{"compound": "As3B2In2Sb", "space_group": "Fmm2, No. 42", "method": "r²SCAN", "a-axis length [Å]": 7.637, "cell length b [Å]": 7.722, "lattice parameter c [Å]": 11.75, "density [g/cm3]": 5.728, "mean distance to the closest neighbouring atom [Å]": 2.303}
{"compound": "MoS2 (molybdenum disulfide)", "space_group": "P-6m2, No. 187", "experiment": "MoS2 (hexagonal, P63/mmc): density = 5060 kg/m³ (298 K)", "method": "r2SCAN+D3(BJ)", "a-axis length [Å]": 3.169, "lattice parameter c [Å]": 19.07, "density [g/cm3]": 4.808, "mean distance to the closest neighbouring atom [Å]": 2.401}
{"compound": "MoNbW5", "space_group": "Cm, No. 8", "system": "ε_biax = +3% in the (001) plane", "method": "r²SCAN", "a-axis length [Å]": 8.042, "cell length b [Å]": 4.641, "lattice parameter c [Å]": 6.833, "density [g/cm3]": 15.70, "mean distance to the closest neighbouring atom [Å]": 2.672, "shortest Nb–X distance (X in the first shell) [Å]": 2.704}
{"compound": "AgInSn", "space_group": "C2/m, No. 12", "system": "+1% strain applied along the [001] axis", "method": "r²SCAN", "a-axis length [Å]": 7.858, "cell length b [Å]": 4.529, "lattice parameter c [Å]": 8.792, "density [g/cm3]": 7.611, "mean distance to the closest neighbouring atom [Å]": 2.835, "shortest Ag–X distance (X in the first shell) [Å]": 2.802}
{"compound": "paraelectric lithium tantalate", "experiment": "a = 5.22, c = 13.763 Å (trigonal); LiTaO3 (3m, R3c): density = 7.45 g/cm³ (single crystal)", "method": "HSE06", "a-axis length [Å]": 5.173, "lattice parameter c [Å]": 13.69, "density [g/cm3]": 7.410, "mean distance to the closest neighbouring atom [Å]": 1.968, "shortest O–X distance (X in the first shell) [Å]": 1.966, "largest O–ligand distance in the first coordination shell [Å]": 1.979}
{"compound": "N6ScTi5", "space_group": "C2/m, No. 12", "system": "under 8 GPa pressure", "method": "r²SCAN", "a-axis length [Å]": 5.195, "cell length b [Å]": 8.993, "lattice parameter c [Å]": 5.194, "density [g/cm3]": 5.346, "mean distance to the closest neighbouring atom [Å]": 2.098, "shortest N–X distance (X in the first shell) [Å]": 2.088}
{"compound": "Co2O4PdSi", "space_group": "Fmm2, No. 42", "system": "ε_biax = -3% in the (001) plane", "method": "r²SCAN", "a-axis length [Å]": 6.407, "cell length b [Å]": 6.439, "lattice parameter c [Å]": 8.921, "density [g/cm3]": 5.710, "mean distance to the closest neighbouring atom [Å]": 1.780, "shortest O–X distance (X in the first shell) [Å]": 1.629}
{"compound": "PdNiGe2", "space_group": "P21/m", "system": "at 12 GPa", "method": "r²SCAN", "a-axis length [Å]": 5.439, "cell length b [Å]": 3.429, "lattice parameter c [Å]": 5.896, "density [g/cm3]": 9.374, "mean distance to the closest neighbouring atom [Å]": 2.351, "shortest Pd–X distance (X in the first shell) [Å]": 2.459}
{"compound": "Ca4HfO8Pt", "space_group": "P2/m, No. 10", "system": "ε_biax = -1.5% in the (010) plane", "method": "r²SCAN", "a-axis length [Å]": 5.642, "cell length b [Å]": 3.272, "lattice parameter c [Å]": 9.547, "density [g/cm3]": 6.235, "mean distance to the closest neighbouring atom [Å]": 2.133, "shortest Hf–X distance (X in the first shell) [Å]": 2.039}
{"compound": "Fe5PdPt4", "space_group": "Pmmm, No. 47", "system": "under 12 GPa pressure", "method": "PBEsol", "a-axis length [Å]": 2.641, "cell length b [Å]": 3.653, "lattice parameter c [Å]": 13.21, "density [g/cm3]": 15.19, "mean distance to the closest neighbouring atom [Å]": 2.610, "shortest Fe–X distance (X in the first shell) [Å]": 2.604}
{"compound": "AlAu2Ca2Ga3", "space_group": "Cm, No. 8", "system": "under 4 GPa pressure", "method": "r²SCAN", "a-axis length [Å]": 10.16, "cell length b [Å]": 4.417, "lattice parameter c [Å]": 6.672, "density [g/cm3]": 7.878, "mean distance to the closest neighbouring atom [Å]": 2.691, "shortest Au–X distance (X in the first shell) [Å]": 2.611}
{"compound": "carbon dioxide phase III", "space_group": "Cmce, No. 64", "system": "under 6 GPa pressure", "experiment": "CO2 (solid, Pa-3) at ambient pressure: density = 1522 kg/m³ (213 K)", "method": "r2SCAN+rVV10", "a-axis length [Å]": 4.798, "cell length b [Å]": 4.382, "lattice parameter c [Å]": 6.084, "density [g/cm3]": 2.285, "mean distance to the closest neighbouring atom [Å]": 1.157, "smallest separation between any carbon atom and another atom [Å]": 1.157}
{"compound": "Nb2TiMo", "space_group": "P4/mmm", "system": "+0.5% uniaxial strain along [001]", "method": "r²SCAN", "a-axis length [Å]": 3.209, "lattice parameter c [Å]": 6.660, "density [g/cm3]": 7.983, "mean distance to the closest neighbouring atom [Å]": 2.788, "shortest Ti–X distance (X in the first shell) [Å]": 2.870, "largest Ti–ligand distance in the first coordination shell [Å]": 3.330}
{"compound": "GaNiSc", "space_group": "P-62m, No. 189", "system": "+3% strain applied along the [1-100] axis", "method": "r²SCAN", "a-axis length [Å]": 6.939, "lattice parameter c [Å]": 3.419, "density [g/cm3]": 6.169, "mean distance to the closest neighbouring atom [Å]": 2.555, "shortest Ga–X distance (X in the first shell) [Å]": 2.445, "largest Ga–ligand distance in the first coordination shell [Å]": 3.148}
{"compound": "BaCaPb", "space_group": "Pnma, No. 62", "system": "under 1 GPa pressure", "method": "r²SCAN", "a-axis length [Å]": 8.849, "cell length b [Å]": 5.309, "lattice parameter c [Å]": 9.616, "density [g/cm3]": 5.655, "mean distance to the closest neighbouring atom [Å]": 3.359, "shortest Ba–X distance (X in the first shell) [Å]": 3.585}
{"compound": "Cr2Fe8Mn2Tm", "space_group": "Immm, No. 71", "method": "PBE", "a-axis length [Å]": 4.688, "cell length b [Å]": 8.265, "lattice parameter c [Å]": 8.341}